Computed values

* Mo2ZrO8 (space group No. 164), substitutional copper on the molybdenum site, dopant: Cu, 25%: RS-DDH calculated gap between filled and empty levels 1.921 eV, net spin moment of the cell 2.995 μB, largest spin moment on one atom 0.873 μB